Calculated properties

compound	symmetry	theory	remark	result	measured
RuScMg₂O₆	R3	r2SCAN	-	density 4.50 g/cm³; energy above competing phases 18 meV/atom; cohesive energy 5.61 eV/atom	-
CdLaLiAs₂	P3m1	HSE06	-	theoretical least direct gap 1.56 eV	-
AlLuSi	Cmcm	PBE	-	shear modulus 65 GPa; Young's modulus 158 GPa	-
CoSr₂O₂Cl₂	I4/mmm	r2SCAN+U+rVV10	-	formation energy -2.5 eV/atom	-
K2BaSrAs2	Pmn21	r2SCAN+rVV10	-	magnetic moment 0.0 μB/atom	-
VRb₃Te₄	I-43m	HSE06	-	theoretical least direct gap 1.49 eV	-
Mn₂CuSe₄	Fd-3m	r2SCAN	-	largest atomic moment 3.74 μB; magnetisation 0.57 T; size of the spin polarisation at Fermi level 97 %; lead of parallel spins over the best other order 60 meV per magnetic atom	-
LiCr(CN2)2	C2/c	r2SCAN+rVV10	-	density 2.88 g/cm³; energy above competing phases -3 meV/atom; cohesive energy 5.49 eV/atom	-
Fe₈Co₃O₁₆	P2/m	r2SCAN+U	-	formation energy -1.5 eV/atom	-
W₂AlLiO₈	P2	r2SCAN	-	magnetic moment 0.0 μB/atom	-
MnBiO₃	R3c	r2SCAN	-	density 8.44 g/cm³; cohesive energy 4.48 eV/atom; states at Fermi level 0.143 per eV per atom	MnBiO3 (perovskite): density 8.43 g/cm³ (from unit-cell volume)
Mn₄TmGe₂	R-3m	r2SCAN	4f moments left out	largest atomic moment 3.50 μB; magnetisation 0.00 T; size of the spin polarisation at Fermi level 0.0 %	-